Simulation summary

Crystal & Case & Functional & Remark & Log10 of the rate constant of the reaction from the adsorbed state in s⁻¹ (250 °C) \\
\hline
a-SiO$_2$ with a surface OH coverage of 4.1 per nm² & reaction [C5H9O2]* + HfCp(NMe2)3 → NMe2* + [C5H9O2]Hf(C5H5)(NMe2)2 (HfCp(NMe2)3 = (cyclopentadienyl)tris(dimethylamido)hafnium) at a full inhibitor layer of pivalic acid (bound by tBuCOOH + OH* → C5H9O2* + H2O; 2.8 per nm²), surface cell area 1.45 nm², p = 10 Pa & transition-state theory on ωB97M-V//r2SCAN+rVV10 & not checked against measurements; a spectator ligand has slipped on or left its metal; one patch of a glass that a learned potential made; the slab has a lower form; with estimated vibrations & -14.3 \\
a-Si$_3$N$_4$ with an areal density of 4.3 per nm² for NH$_2$ and 4.3 per nm² for NH & reaction N-H* + Ru(tmm)(CO)3 → N-Ru(CO)3(tmm·H)* (Ru(tmm)(CO)3 = tricarbonyl(trimethylenemethane)ruthenium) at a full inhibitor layer of HCOOH (bound by HCOOH + NH2* → CHO2* + NH3; 4.3 per nm²), less one molecule per cell,, surface cell area 1.16 nm², p = 10 Pa & transition-state theory on optB88-vdW//r2SCAN+rVV10 & not checked against measurements; from a constrained structure, not a true saddle; its edge-sharing tetrahedra may be unusually reactive; one patch of a glass that a learned potential made; the slab has a lower form; the true top may be higher; with estimated vibrations & 0.5 \\